Calculated properties

Se3TeTiZr in Pm, neutral V_Se (site 3 of 6), 24-atom simulation cell by r2SCAN+D3(BJ) → mean radial displacement of the defect's first coordination shell (positive outward) 0.162 Å, largest host-atom relaxation distance 0.198 Å
Mg2RhZr in C2/m, neutral V_Rh, 32-atom simulation cell by DFT-r2SCAN → mean radial displacement of the defect's first coordination shell (positive outward) -0.027 Å, largest host-atom relaxation distance 0.221 Å
BiCa2Pd9 in P4/mmm, neutral V_Pd (site 2 of 4), 24-atom simulation cell by DFT-r2SCAN → mean radial displacement of the defect's first coordination shell (positive outward) -0.022 Å, largest host-atom relaxation distance 0.160 Å
Pd14SnZr in P4/mmm, neutral V_Pd (site 3 of 5), 32-atom simulation cell by DFT-r2SCAN → mean radial displacement of the defect's first coordination shell (positive outward) -0.025 Å, largest host-atom relaxation distance 0.034 Å
Rh5W in P-62m, neutral V_Rh (next to 9 Rh and 3 W), 36-atom simulation cell by DFT-r2SCAN → mean radial displacement of the defect's first coordination shell (positive outward) -0.038 Å, largest host-atom relaxation distance 0.078 Å
ordered GaP0.875As0.125 in P3m1, neutral V_P (site 6 of 7), 48-atom simulation cell by DFT-r2SCAN → mean radial displacement of the defect's first coordination shell (positive outward) -0.195 Å, largest host-atom relaxation distance 0.291 Å
Ga2PtRu in P4/mmm, neutral Ga_Ru, 32-atom simulation cell by DFT-r2SCAN → mean radial displacement of the defect's first coordination shell (positive outward) 0.029 Å, largest host-atom relaxation distance 0.075 Å
Hf3GeO8 in P2/m, neutral Hf vacancy (site 2 of 2), 24-atom cell by DFT-r2SCAN → mean radial displacement of the defect's first coordination shell (positive outward) 0.174 Å, largest host-atom relaxation distance 0.477 Å
Mo2S5TeW in P3m1, neutral W_S (site 1 of 5), 63-atom simulation cell by r2SCAN+rVV10 → mean radial displacement of the defect's first coordination shell (positive outward) -0.072 Å, largest host-atom relaxation distance 0.085 Å
Ta2RuFe3 in P63/mmc, neutral Ta-on-Ru antisite, 36-atom cell by DFT-r2SCAN → mean radial displacement of the defect's first coordination shell (positive outward) 0.028 Å, largest host-atom relaxation distance 0.042 Å
NPtSbSr2 in P4/mmm, neutral V_Sb, 30-atom simulation cell by DFT-r2SCAN → mean radial displacement of the defect's first coordination shell (positive outward) 0.037 Å, largest host-atom relaxation distance 0.163 Å
AgIrMo5Ti in Pmm2, neutral V_Mo (site 1 of 3), 32-atom simulation cell by DFT-r2SCAN → mean radial displacement of the defect's first coordination shell (positive outward) -0.026 Å, largest host-atom relaxation distance 0.203 Å
CuF3 in P6322, neutral F vacancy, 24-atom cell by DFT-r2SCAN → mean radial displacement of the defect's first coordination shell (positive outward) 0.108 Å, largest host-atom relaxation distance 0.216 Å
Co3Ga3Ge in R-3m, neutral Ga_Co, 28-atom simulation cell by DFT-r2SCAN → mean radial displacement of the defect's first coordination shell (positive outward) 0.112 Å, largest host-atom relaxation distance 0.179 Å
Ba3Ga5 in P6_3/mmc, neutral V_Ba (18-fold site), 32-atom simulation cell by DFT-r2SCAN → mean radial displacement of the defect's first coordination shell (positive outward) 0.003 Å, largest host-atom relaxation distance 0.334 Å
Al4CuNi2Pt in Pmmm, neutral Cu_Ni (site 2 of 2), 32-atom simulation cell by DFT-r2SCAN → mean radial displacement of the defect's first coordination shell (positive outward) 0.032 Å, largest host-atom relaxation distance 0.032 Å
C2N5Nb6W in P1, neutral V_N (site 5 of 5), 28-atom simulation cell by DFT-r2SCAN → mean radial displacement of the defect's first coordination shell (positive outward) 0.021 Å, largest host-atom relaxation distance 0.030 Å
Al3Co2NbTi2 in Pmm2, neutral Nb_Al (next to 4 Al, 2 Nb and 6 Ti), 32-atom simulation cell by DFT-r2SCAN → mean radial displacement of the defect's first coordination shell (positive outward) -0.002 Å, largest host-atom relaxation distance 0.077 Å
AgSb3Sn2 in Cc, neutral V_Sb (site 3 of 3), 36-atom simulation cell by DFT-PBEsol → mean radial displacement of the defect's first coordination shell (positive outward) -0.392 Å, largest host-atom relaxation distance 0.935 Å
Ga3In5S4Se4 in P1, neutral S_Se (site 3 of 4), 32-atom simulation cell by r2SCAN+D3(BJ) → mean radial displacement of the defect's first coordination shell (positive outward) -0.029 Å, largest host-atom relaxation distance 0.037 Å
W2ReO9 in Cmmm, neutral O vacancy (site 1 of 4), 24-atom cell by DFT-r2SCAN → mean radial displacement of the defect's first coordination shell (positive outward) 0.238 Å, largest host-atom relaxation distance 0.254 Å
Al2GaInP4 in Pmm2, neutral In_Ga, 64-atom simulation cell by DFT-r2SCAN → mean radial displacement of the defect's first coordination shell (positive outward) 0.142 Å, largest host-atom relaxation distance 0.146 Å
Ag2F6Ir in P-31m, neutral V_Ag, 27-atom simulation cell by DFT-r2SCAN → mean radial displacement of the defect's first coordination shell (positive outward) 0.025 Å, largest host-atom relaxation distance 0.122 Å
Al5As2PSb2 in R3m, neutral V_Al (site 1 of 5), 40-atom simulation cell by DFT-r2SCAN → mean radial displacement of the defect's first coordination shell (positive outward) -0.155 Å, largest host-atom relaxation distance 0.366 Å
NaAlH4 (sodium aluminum hydride) in I4_1/a, neutral Al_Na, 60-atom simulation cell by DFT-r2SCAN → mean radial displacement of the defect's first coordination shell (positive outward) 0.002 Å, largest host-atom relaxation distance 0.082 Å
HfNi6Sn in P4/mmm, neutral V_Sn, 32-atom simulation cell by DFT-r2SCAN → mean radial displacement of the defect's first coordination shell (positive outward) -0.079 Å, largest host-atom relaxation distance 0.083 Å
GaInMgO4 in R3m, neutral In_Ga, 28-atom simulation cell by DFT-r2SCAN → mean radial displacement of the defect's first coordination shell (positive outward) 0.127 Å, largest host-atom relaxation distance 0.134 Å
BiN2STi4 in P-6m2, neutral V_Ti (site 2 of 2), 32-atom simulation cell by DFT-r2SCAN → mean radial displacement of the defect's first coordination shell (positive outward) 0.058 Å, largest host-atom relaxation distance 0.087 Å
CaSn4Sr2Zn3 in P-4m2, neutral V_Sr, 30-atom simulation cell by DFT-r2SCAN → mean radial displacement of the defect's first coordination shell (positive outward) -0.015 Å, largest host-atom relaxation distance 0.156 Å
Al3PtTi2 in Imma, neutral V_Ti (next to 10 Al and 2 Ti), 24-atom simulation cell by DFT-r2SCAN → mean radial displacement of the defect's first coordination shell (positive outward) -0.010 Å, largest host-atom relaxation distance 0.050 Å
PdRh2Zn3 in P4/mmm, neutral V_Zn (8-fold site), 24-atom simulation cell by DFT-r2SCAN → mean radial displacement of the defect's first coordination shell (positive outward) -0.070 Å, largest host-atom relaxation distance 0.088 Å
Ge4Ir3Pt in Pm, neutral V_Ir (site 1 of 3), 32-atom simulation cell by DFT-r2SCAN → mean radial displacement of the defect's first coordination shell (positive outward) -0.053 Å, largest host-atom relaxation distance 0.218 Å